According to optB86b-vdW, HfV2C2N (P3m1) has a density of states N(E) averaged over approximately E_F ± 0.2 eV of 0.381 states/eV per atom.